LAK on r²SCAN geometries run on amorphous oxide of In and Zn in the atomic ratio 1:5, Zn atom (bonded to 3 O; to 4 O without the defect; 3.78 Å from the defect) at an O vacancy (charge 0; the missing O was bonded to 1 In and 3 Zn; nearest metals Zn at 1.7 Å, Zn at 1.7 Å, Zn at 1.7 Å, In at 2.5 Å and In at 3.4 Å) (remark: such values missed their lab check; a learned potential made the glass) finished: quadrupole coupling C_Q of ⁶⁷Zn = 56.1 MHz